Calculated properties

Formula; Symmetry; Case; Method; Remark; Hole conductivity effective mass (directional harmonic mean) [mₑ]
ZnAl2Se4 (zinc aluminum selenide); I-4; -3% strain along [001], no Poisson relaxation; LDA; doubtful; 0.392
InCdScO4; R3m; -; r²SCAN; -; 2.175